{"formula": "MgZn2O3", "sg": "Cm", "case": "Y substituting for Mg, 1 in 6", "xc": "PET-OMat-S (machine-learned potential)", "substitutional energy [eV]": -0.9}
{"formula": "ordered AlSb0.75As0.25", "sg": "#215", "case": "Zn_Al, 1/16 substitution", "xc": "revPBE+D3(BJ)", "remark": "doubtful", "substitutional energy [eV]": 0.7}
{"formula": "Sr3Si2Sb4", "sg": "#15", "case": "S_Sb (next to 1 Si), 1/16 substitution", "xc": "PET-OMAD-S+D3(BJ) (machine-learned potential)", "substitutional energy [eV]": -1.9}
{"formula": "Cu2CdGeTe4", "sg": "C2", "case": "As substituting for Te (site 1 of 2), under +0.75% of biaxial strain in the (110) plane, 1 in 20", "xc": "GGA-PBEsol", "remark": "doubtful: it includes the strain energy of another functional's geometry", "substitutional energy [eV]": 0.7}